Ta3Hf3C2N (P3)
functional: SevenNet-l3i5 (machine-learned potential)
bulk modulus: 195 GPa

Pt₄CoAl₃ (P3m1), on the lattice of Rh4CoAl3
functional: DFT (PBEsol)
density of states within about 0.2 eV of the Fermi level: 0.642 states/eV per atom
spin polarisation near the Fermi level: -23.90 %
largest spin moment on one atom: 0.828 μB

Mg3Al2O6 (R3m), at 12 GPa
functional: PBE+D3
calculated band gap: 3.97 eV

GeSSe (P3m1)
functional: DFT-LDA
remark: without LO-TO splitting
top optical phonon: 369 cm⁻¹

TaNb3 (Pm-3n)
functional: DFT (PBEsol)
density: 10.62 g/cm³
mean distance to the nearest neighbour: 2.696 Å
lattice constant a: 5.238 Å
mean distance from the Nb site to its 14 nearest neighbours: 3.044 Å

MgIn₂HfO₆ (P3̄m1)
functional: MACE-MPA-0 (machine-learned potential)
energy of formation: -2.35 eV per atom

zinc blende tin monocarbide (F4̄3m)
functional: PBE0@PBE
calculated band gap: 2.15 eV

Pt₃Ni₅Si₄ (P3m1)
functional: DFT (PBEsol)
energy of formation: -0.57 eV per atom

Li₂TaNbO₆ (R3)
functional: GW (G0W0 from PBE)
calculated band gap: 5.05 eV

HfTaNb₂N₄ (P2/m), at 2.5 GPa
functional: DFT (PBEsol)
density of states within about 0.2 eV of the Fermi level: 0.388 states/eV per atom

Mg₂Pt₃O₈ (R3̄m)
functional: PBE0@PBE
calculated band gap: 4.18 eV

TiNbCSi (R3m), at 6 GPa
functional: LAK
calculated band gap: 0.00 eV